First-principles data

Within hybrid DFT (HSE06), a pair made of the vacancy and an interstitial Li atom in diamond cubic elemental silicon in Fd-3m (charge +1, spin 1, about Cs symmetry, nucleus: Si with 4 Si at 2.35 to 2.36 Å, 3.66 Å from the atom with the most spin, mean of 2 alike) (remark: the isotropic part lacks core polarization) is found to have an isotropic part of the ²⁹Si hyperfine tensor of -9.09 MHz and a b(²⁹Si) (A∥ = a + 2b) of -2.45 MHz.